When rhombohedral In₂Ga₃P₄Sb (R3m, rhombohedral) (under biaxial strain of -1.6% in the (0001) plane) is calculated with DFT (r2SCAN), the perpendicular strain ε_⊥ along the (0001) normal is 0.799 %.